Calculated properties

| Formula | System | Theory | Remark | Result |
|---|---|---|---|---|
| diamond (C) | oxygen interstitial defect (O$_\text{i}$), charge 0, C2 symmetry, local vibrational mode: the highest of 2 found about its light atoms, an asymmetric C-O-C stretch | r2SCAN | - | proportion of the vibrational mode's kinetic energy localised on the oxygen of the defect 0.60; fraction of the mode's kinetic energy on a C atom 1.26 Å from the defect's O atom 0.21; fraction of the mode's kinetic energy on a C atom 1.27 Å from the defect's O atom 0.17; vibration angle of the defect's O atom from a ⟨111⟩ direction 1 deg |
| heavily doped GaAs (F-43m) with 3.12% substitution of As by C ([C] = 6.9×10²⁰ cm⁻³) | non-SOC calculation, ordered array of neutral impurities, host at its undoped r2SCAN lattice constants | LAK on r²SCAN geometries | not checked against measurements | hole–dopant coupling strength (RMS matrix element × cell volume, Δk = 0.55 Å⁻¹, 0.27 eV from the VBM) 48 eV Å³ |